First-principles data

With DFT-r2SCAN, we obtain for SrZn2Sn2(100) (space group P21/m, No. 11) (18.7-Å-thick slab) a work function φ of 3.61 eV.
With v2-sregTM, we obtain for the (001) surface of Ta2Al (space group I41/amd) (19.4 Å film) a work function φ of 4.60 eV.
Calculations on Ba5Mg4Ga(110) (space group P4/mmm, No. 123) (8.8-Å-thick slab) with DFT-r2SCAN yield a work function φ of 2.54 eV.
Calculations on a (110) thin film of MgSc3Pd2 (~12 Å thick, outermost Mg replaced by Cd) with DFT-PBEsol yield a work function φ of 3.62 eV.
Calculations on V2GaC MAX phase(10-10) (7.5-Å-thick slab) with DFT-HSE06 yield a work function φ of 3.93 eV.
Calculations on the (100) surface of MnFeSi2 (space group P21) (13.3 Å film) with DFT-HSE06 (remark: doubtful) yield a work function φ of 4.29 eV.
With DFT-HSE06, we obtain for Au4ZnGe(010) (space group Fddd, No. 70) (8.9-Å-thick slab) a work function φ of 4.90 eV.
Calculations on HfSnSe2Te2(100) (space group C2/m, No. 12) (18.6-Å-thick slab) with WC yield a work function φ of 5.28 eV.
Calculations on La2AgSi(010) (space group P21/m, No. 11) (8.8-Å-thick slab) with DFT (LDA) yield a work function φ of 3.13 eV.
Calculations on P substituting for S (site 1 of 2) in a sheet of Pt3TeS4Se (1 in 16) with DFT-PBEsol (remark: doubtful) yield a work function φ of 4.96 eV.
With WC, we obtain for Sr2NiCu3Si2(11-20) (space group P3m1, No. 156) (6.1-Å-thick slab) a work function φ of 2.88 eV.
With DFT-PBEsol, we obtain for the (111) surface of USn3 (space group Pm-3m) (7.9 Å film) (remark: not the ground state; doubtful) a work function φ of 3.97 eV.
With DFT-r2SCAN, we obtain for the (110) surface of MgScPtAu (space group F-43m) (4.6 Å film) a work function φ of 3.76 eV.
With MGGAC, we obtain for Y2IrNi(010) (space group Amm2, No. 38) (3.9-Å-thick slab) a work function φ of 2.89 eV.
With SOGGA, we obtain for ZrNbAlC(11-20) (space group P-6m2, No. 187) (7.9-Å-thick slab) a work function φ of 3.23 eV.
Calculations on ZrPtSi(10-10) (space group P-62m, No. 189) (15.1-Å-thick slab) with N12 yield a work function φ of 4.22 eV.
With MS-PBEl, we obtain for the (110) surface of LaYAgAl (space group F-43m) (5.2 Å film) a work function φ of 2.80 eV.
Calculations on a sheet of SnTaVS6 (space group Cm) (2 layers) with rev-vdW-DF2 yield a work function φ of 5.94 eV.
With DFT (LDA), we obtain for the (100) surface of B11 TiAu (space group P4/nmm) (9.9 Å film) a work function φ of 4.11 eV.
With DFT-HSE06, we obtain for the (11-20) surface of Zr2AlN (space group R-3m) (4.8 Å film) a work function φ of 3.38 eV.
Calculations on ErOs2Si2(100) (space group I4/mmm, No. 139) (6.2-Å-thick slab) with DFT-r2SCAN yield a work function φ of 4.41 eV.
Calculations on In2Se(11-20) (space group P-3m1, No. 164) (8.1-Å-thick slab) with DFT-PBEsol yield a work function φ of 4.08 eV.
Calculations on YScSe2(11-20) (space group R3m, No. 160) (7.6-Å-thick slab) with BEEF-vdW yield a work function φ of 3.45 eV.
Calculations on the (10-10) surface of MgPdGa (space group P-62m) (21.3 Å film) with r2SCAN+SOC yield a work function φ of 4.27 eV.